First-principles data

* M-phase (P21/c) Hf<sub>0.5</sub>Zr<sub>0.5</sub>O<sub>2</sub> (-111) film with 6 layers of metal ions and vacuum on both sides, Hf and Zr in alternate planes, 2×1 cell, bare, doped with 2 Y for Hf and 1 O vacancy per 88 Å² cell, dopants in the outermost cation layer: r²SCAN on r²SCAN+rVV10 geometries (remark: the same calculation in r2SCAN+rVV10 missed its lab check) yttrium segregation energy with respect to the slab center (negative values favor segregation) -1.154 eV per Y